Calculated properties

According to HSE06 ΔSCF on r2SCAN geometries, an In atom (neighbours O at 2.04, 2.11, 2.13, 2.16, 2.17 and 2.54 Å; nearest metal Zn at 3.16 Å; 3.64 Å from the defect) at an O vacancy (charge +2; the missing O was bonded to 1 In and 2 Ga; nearest metals Ga at 2.3 Å, In at 2.5 Å, Ga at 2.6 Å, In at 3.1 Å and In at 3.6 Å) in a-In–Ga–Zn–O with cation ratio In:Ga:Zn = 2:1:1 (remark: not checked against measurements; a learned potential made the glass; without the cell's charged background, about 0.2 eV higher per unit of positive charge) has a core-electron binding energy shift ΔCEBE of In 3d from the In mean in the defect-free film of -0.80 eV. At the HSE06 ΔSCF on r2SCAN geometries level, the nearest metal to an H on metal at interstitial H (charge -1) in amorphous phase of InGaZnO4 (3 K/ps quench) (remark: not checked against measurements; a learned potential made the glass; without the cell's charged background, about 0.2 eV higher per unit of positive charge; most sites include a lasting rearrangement of the glass; most sites probably have a lower form) shows an avg. ΔBE(In 3d) (7 In sites, vs. mean In BE of the defect-free film) of -0.11 eV, a lowest In 3d binding energy shift among 7 In sites with respect to the In average in the defect-free film of -0.37 eV, a ΔBE(In 3d) relative to the In mean in the defect-free film (max of 7 In sites) of 0.57 eV, an avg. ΔBE(Zn 2p) (15 Zn sites, vs. mean Zn BE of the defect-free film) of -0.07 eV, a lowest Zn 2p binding energy shift among 15 Zn sites with respect to the Zn average in the defect-free film of -0.60 eV and a ΔBE(Zn 2p) relative to the Zn mean in the defect-free film (max of 15 Zn sites) of 0.19 eV.